Simulation summary

- SrCaZnAs2(100) surface (Cmc21), 8.5 Å thick layer: DFT-PBEsol surface energy 0.99 J/m²
- niobia (Nb2O5) (P21/m): r2SCAN+rVV10 (remark: doubtful) electron effective mass 1.04 electron masses; vs experiment: Nb2O5 (α): electron mass 4 m_e (oxygen-deficient, n-type, Seebeck effect)